Calculated properties

Task: estimate the B2GP-PLYP-D3(BJ)//ωB97X-D3(BJ) result for the gas-phase dissociation MeCHO → CH3CO + H (parent molecule: acetaldehyde) (remark: not checked against measurements).
Answer: BDE(0 K) 3.67 eV

Task: estimate the B2GP-PLYP-D3(BJ)//ωB97X-D3(BJ) result for the gas-phase dissociation BOI → BI + O (remark: not checked against measurements).
Answer: BDE(0 K) 8.59 eV

Q: What does ωB97M-V//ωB97X-D3(BJ) give for the Ru(CO)₃ + N₂ dissociation channel of the isolated Ru(CO)₃(N₂) molecule (remark: not checked against measurements)?
A: The BDE(0 K) is 0.80 eV.

Q: What does r²SCAN-D4//ωB97X-D3(BJ) give for the gas-phase dissociation AlH(NMe2) → Al(NMe2) + H (remark: not checked against measurements)?
A: The BDE(0 K) is 1.99 eV.